We ran LAK on r2SCAN geometries on an O atom (neighbours Ga at 1.80 Å (which has 4 O), In at 2.13 Å (5 O), In at 2.20 Å (5 O); 2.74 Å from the defect) at an O vacancy (charge 0; the missing O was bonded to 2 In and 2 Ga; nearest metals Ga at 1.8 Å, In at 1.9 Å, Ga at 2.4 Å, In at 2.6 Å and Ga at 3.4 Å) in InGaZnO4 in a low-density amorphous state at 5.53 g/cm³ (remark: such values missed their lab check; a learned potential made the glass; the sign means little, as η is near 1) and found that its ¹⁷O NMR quadrupolar coupling parameter C_Q is 5.00 MHz and its EFG asymmetry parameter η is 0.92.
We ran HSE06 on r2SCAN geometries on an O atom (bonded to 4 In; 2.66 Å from the defect) at an O vacancy (charge 0; the missing O was bonded to 4 In; nearest metals In at 1.8 Å, In at 1.9 Å, In at 2.2 Å, In at 2.9 Å and In at 3.5 Å) in non-crystalline In2O3 (remark: such values missed their lab check; a learned potential made the glass; it may ionize in a larger cell; the sign means little, as η is near 1) and found that its ¹⁷O NMR quadrupolar coupling parameter C_Q is 2.38 MHz.
When an O atom (bonded to 1 In and 2 Ga; to 3 Ga without the defect; 3.64 Å from the defect) at interstitial H (charge -1; as a hydroxyl; nearest metals Ga at 2.4 Å, In at 2.6 Å, Ga at 2.7 Å, Ga at 2.8 Å and Ga at 3.1 Å) in amorphous In-Ga oxide (In:Ga = 1:2) is calculated with LAK on r2SCAN geometries (remark: such values missed their lab check; a learned potential made the glass; metals trap two of the electrons, and in HSE06 such forms are almost never as stable as charge +1; includes a lasting rearrangement of the glass), the ¹⁷O NMR quadrupolar coupling parameter C_Q is -4.37 MHz.
When an O atom (bonded to 4 Zn at 1.86 to 2.08 Å) in amorphous gallium zinc oxide with an atomic Ga:Zn ratio of 1:2 (melt-quench model no. 6, without defects) is calculated with LAK on r2SCAN geometries (remark: such values missed their lab check; a learned potential made the glass), the ¹⁷O NMR quadrupolar coupling parameter C_Q is 3.24 MHz.
We ran LAK on r2SCAN geometries on an O atom (bonded to 4 In at 2.14 to 2.39 Å) in amorphous In-Zn oxide (In:Zn = 1:1) (defect-free, quenched sample 7) (remark: such values missed their lab check; a learned potential made the glass) and found that its ¹⁷O NMR quadrupolar coupling parameter C_Q is 2.09 MHz.
We ran HSE06 on r2SCAN geometries on an O atom (bonded to 3 In and 1 Zn; 2.82 Å from the defect) at interstitial H (charge -1; as H on metal; nearest metals In at 1.8 Å, Zn at 2.4 Å, Zn at 2.5 Å, In at 2.8 Å and Zn at 3.0 Å) in amorphous In-Ga-Zn-O (In:Ga:Zn = 2:1:3) (remark: such values missed their lab check; a learned potential made the glass; usually not the lowest form at this charge) and found that its ¹⁷O NMR quadrupolar coupling parameter C_Q is 2.26 MHz.
We ran LAK on r2SCAN geometries on an O atom (bonded to 3 In; 3.64 Å from the defect) at an O vacancy (charge +2; the missing O was bonded to 2 In and 2 Zn; nearest metals Zn at 2.2 Å, In at 2.5 Å, Zn at 2.6 Å, In at 2.7 Å and Zn at 3.6 Å) in amorphous In-Ga-Zn oxide (In:Ga:Zn = 3:1:1) (remark: such values missed their lab check; a learned potential made the glass) and found that its ¹⁷O NMR quadrupolar coupling parameter C_Q is 5.54 MHz.
When an O atom (bonded to 2 In and 2 Ga; to 1 In and 2 Ga without the defect; 2.71 Å from the defect) at interstitial H (charge -1; as H on metal; nearest metals In at 1.8 Å, In at 1.8 Å, Ga at 3.0 Å, Ga at 3.1 Å and In at 3.3 Å) in amorphous indium gallium oxide with an atomic In:Ga ratio of 2:1 is calculated with HSE06 on r2SCAN geometries (remark: such values missed their lab check; a learned potential made the glass; usually not the lowest form at this charge), the ¹⁷O NMR quadrupolar coupling parameter C_Q is -4.74 MHz.
When an O atom (neighbours Ga at 1.79 Å (which has 4 O), Ga at 1.88 Å (5 O), Ga at 2.21 Å (5 O); 3.57 Å from the defect) at an O vacancy (charge +2; the missing O was bonded to 1 In, 2 Ga and 1 Zn; nearest metals In at 2.4 Å, Ga at 2.5 Å, Zn at 2.7 Å, Ga at 2.8 Å and Zn at 3.2 Å) in amorphous In-Ga-Zn-O (In:Ga:Zn = 1:4:1) is calculated with HSE06 on r2SCAN geometries (remark: such values missed their lab check; a learned potential made the glass; includes a lasting rearrangement of the glass), the ¹⁷O NMR quadrupolar coupling parameter C_Q is -3.62 MHz and the EFG asymmetry parameter η is 0.74.
We ran LAK on r2SCAN geometries on an O atom (bonded to 3 Ga; 2.48 Å from the defect) at an O vacancy holding one H (charge -1; as H on metal; the missing O was bonded to 2 In and 2 Ga; nearest metals In at 1.6 Å, In at 2.1 Å, Ga at 2.2 Å, Ga at 2.3 Å and Zn at 3.4 Å) in amorphous In-Ga-Zn oxide (In:Ga:Zn = 2:3:1) (remark: such values missed their lab check; a learned potential made the glass; metals trap two of the electrons, and in HSE06 such forms are almost never as stable as charge +1) and found that its ¹⁷O NMR quadrupolar coupling parameter C_Q is 4.38 MHz.
When an O atom (of a hydroxyl; neighbours Zn at 1.98 Å (which has 3 O), Zn at 2.01 Å (5 O), Zn at 2.08 Å (4 O); H at 0.996 Å; 1.0 Å from the defect) at interstitial H (charge -1; as a hydroxyl; nearest metals Zn at 2.4 Å, Zn at 2.4 Å, Zn at 2.4 Å, Zn at 2.6 Å and Zn at 2.7 Å) in amorphous In-Zn oxide (In:Zn = 1:5) is calculated with r²SCAN (remark: such values missed their lab check; a learned potential made the glass; metals trap two of the electrons, and in HSE06 such forms are almost never as stable as charge +1; includes a lasting rearrangement of the glass), the ¹⁷O NMR quadrupolar coupling parameter C_Q is -4.08 MHz and the EFG asymmetry parameter η is 0.68.
We ran r2SCAN with semicore states on an O atom (bonded to 2 Ga and 1 Zn at 1.82 to 1.98 Å) in amorphous In-Ga-Zn-O (In:Ga:Zn = 3:2:1) (melt-quench model no. 6, without defects) (remark: such values missed their lab check; a learned potential made the glass) and found that its ¹⁷O NMR quadrupolar coupling parameter C_Q is 5.02 MHz.
We ran LAK on r2SCAN geometries on an O atom (of a hydroxyl; neighbours In at 2.15 Å (which has 6 O), In at 2.16 Å (5 O); H at 1.005 Å; 1.01 Å from the defect) at interstitial H (charge +1; as a hydroxyl; nearest metals Zn at 2.2 Å, In at 2.5 Å, In at 2.7 Å, Zn at 2.8 Å and Zn at 2.9 Å) in amorphous indium zinc oxide with an atomic In:Zn ratio of 1:2 (remark: such values missed their lab check; a learned potential made the glass) and found that its ¹⁷O NMR quadrupolar coupling parameter C_Q is 5.00 MHz and its EFG asymmetry parameter η is 0.83.
We ran LAK on r2SCAN geometries on an O atom (bonded to 4 In; 2.47 Å from the defect) at interstitial H (charge +1; as a hydroxyl; nearest metals In at 2.4 Å, In at 2.6 Å, In at 2.6 Å, In at 2.8 Å and In at 2.9 Å) in amorphous indium gallium oxide with an atomic In:Ga ratio of 3:1 (remark: such values missed their lab check; a learned potential made the glass) and found that its ¹⁷O NMR quadrupolar coupling parameter C_Q is -1.81 MHz.
When an O atom (bonded to 1 In and 2 Ga at 1.81 to 2.20 Å) in amorphous In-Ga-Zn oxide (In:Ga:Zn = 2:1:1) (defect-free, quenched sample 8) is calculated with LAK on r2SCAN geometries (remark: such values missed their lab check; a learned potential made the glass), the ¹⁷O NMR quadrupolar coupling parameter C_Q is -4.37 MHz.
When an O atom (bonded to 3 In and 1 Ga; 3.56 Å from the defect) at interstitial H (charge +1; as a hydroxyl; nearest metals In at 2.5 Å, In at 2.5 Å, In at 2.8 Å, In at 3.0 Å and In at 3.3 Å) in amorphous In-Ga-Zn-O (In:Ga:Zn = 4:1:1) is calculated with r²SCAN (remark: such values missed their lab check; a learned potential made the glass), the ¹⁷O NMR quadrupolar coupling parameter C_Q is -2.82 MHz and the EFG asymmetry parameter η is 0.47.
When an O atom (bonded to 1 Ga and 2 Zn; 3.07 Å from the defect) at an O vacancy (charge 0; the missing O was bonded to 2 Ga and 1 Zn; nearest metals Ga at 1.5 Å, Ga at 1.6 Å, Zn at 1.6 Å, Zn at 3.7 Å and Ga at 3.8 Å) in amorphous gallium zinc oxide with an atomic Ga:Zn ratio of 2:1 is calculated with LAK on r2SCAN geometries (remark: such values missed their lab check; a learned potential made the glass; the sign means little, as η is near 1), the ¹⁷O NMR quadrupolar coupling parameter C_Q is 3.51 MHz.
We ran LAK on r2SCAN geometries on an O atom (bonded to 2 Ga and 1 Zn; 3.48 Å from the defect) at interstitial H (charge -1; as a hydroxyl; nearest metals Ga at 2.3 Å, Zn at 2.4 Å, Zn at 2.6 Å, Zn at 2.7 Å and Zn at 2.9 Å) in amorphous gallium zinc oxide with an atomic Ga:Zn ratio of 1:1 (remark: such values missed their lab check; a learned potential made the glass; metals trap two of the electrons) and found that its ¹⁷O NMR quadrupolar coupling parameter C_Q is 4.76 MHz.
We ran r²SCAN on an O atom (bonded to 3 Ga; to 1 In and 3 Ga without the defect; 3.31 Å from the defect) at an O vacancy (charge +2; the missing O was bonded to 3 Ga; nearest metals Ga at 1.6 Å, Ga at 2.0 Å, Ga at 2.1 Å, In at 2.9 Å and Ga at 3.6 Å) in amorphous indium gallium oxide with an atomic In:Ga ratio of 1:5 (remark: such values missed their lab check; a learned potential made the glass) and found that its ¹⁷O NMR quadrupolar coupling parameter C_Q is 5.20 MHz and its EFG asymmetry parameter η is 0.47.
When an O atom (bonded to 3 In; 2.69 Å from the defect) at an O vacancy holding two H (charge 0; as two H on metals; the missing O was bonded to 3 In; nearest metals In at 1.8 Å, In at 2.3 Å, In at 2.4 Å, In at 3.1 Å and In at 3.3 Å) in amorphous indium zinc oxide with an atomic In:Zn ratio of 5:1 is calculated with HSE06 on r2SCAN geometries (remark: such values missed their lab check; a learned potential made the glass), the ¹⁷O NMR quadrupolar coupling parameter C_Q is 5.00 MHz.
We ran r²SCAN on an O atom (bonded to 2 Ga and 1 Zn; 3.58 Å from the defect) at interstitial H (charge +1; as a hydroxyl; nearest metals Ga at 2.3 Å, Ga at 2.8 Å, Ga at 2.9 Å, Zn at 2.9 Å and Ga at 3.1 Å) in amorphous gallium zinc oxide with an atomic Ga:Zn ratio of 5:1 (remark: such values missed their lab check; a learned potential made the glass) and found that its ¹⁷O NMR quadrupolar coupling parameter C_Q is 5.38 MHz and its EFG asymmetry parameter η is 0.19.
We ran HSE06 on r2SCAN geometries on an O atom (bonded to 2 Ga and 1 Zn; to 1 Ga and 2 Zn without the defect; 2.66 Å from the defect) at an O vacancy with one H 4.3 Å away (charge -1; as H on metal; the missing O was bonded to 2 In and 2 Zn; the metals nearest to the vacant site are In at 1.7 Å, Zn at 1.9 Å, Zn at 2.0 Å, Zn at 2.6 Å and Zn at 3.3 Å) in amorphous In-Ga-Zn-O (In:Ga:Zn = 1:1:2) (remark: such values missed their lab check; a learned potential made the glass; it may ionize in a larger cell; metals trap two of the electrons, and in HSE06 such forms are almost never as stable as charge +1; includes a lasting rearrangement of the glass; the sign means little, as η is near 1) and found that its ¹⁷O NMR quadrupolar coupling parameter C_Q is 4.55 MHz.
When an O atom (bonded to 5 Zn at 2.01 to 2.13 Å) in amorphous Ga-Zn oxide (Ga:Zn = 1:5) (defect-free, quenched sample 3) is calculated with LAK on r2SCAN geometries (remark: such values missed their lab check; a learned potential made the glass), the ¹⁷O NMR quadrupolar coupling parameter C_Q is 2.34 MHz.
We ran r²SCAN on an O atom (bonded to 2 In and 2 Zn; 3.09 Å from the defect) at an O vacancy with one H 3.7 Å away (charge -1; as H on metal; the missing O was bonded to 1 In and 2 Zn; the metals nearest to the vacant site are Zn at 1.7 Å, In at 1.8 Å, Zn at 1.8 Å, Zn at 3.0 Å and In at 3.4 Å) in amorphous indium zinc oxide with an atomic In:Zn ratio of 2:1 (remark: such values missed their lab check; a learned potential made the glass; it may ionize in a larger cell; metals trap two of the electrons, and in HSE06 such forms are almost never as stable as charge +1) and found that its ¹⁷O NMR quadrupolar coupling parameter C_Q is 4.49 MHz and its EFG asymmetry parameter η is 0.10.